Cl at the Σ17 (530)[001] symmetric tilt grain boundary in bcc W, substituting on the most open W site, one solute atom per 0.88 nm² | r²SCAN (remark: this method missed its lab check; the solute relaxes over 1 Å off that site) | segregation energy relative to a substitutional site in bulk W (negative = favorable segregation) -2.48 eV